PBE+U gives RbNiPO4 (Pna21) a lattice constant a of 8.995 Å, a lattice constant b of 9.251 Å and a lattice constant c of 5.361 Å.